{"formula": "the gas-phase reaction BH2(SiH3) → BH(SiH3) + H", "xc": "PBE0-D3(BJ)", "remark": "not checked against measurements", "BDE at 298 K [kJ mol⁻¹]": 406.7, "entropy of reaction at 298 K and 1 bar [J/(mol K)]": 113}